Computed values

formula, space group, method, cell volume per atom [Å³/atom]
TlAsO2, Pbcm, r2SCAN meta-GGA, 19
TlUO₃, "Pm-3m, #221", r2SCAN meta-GGA, 16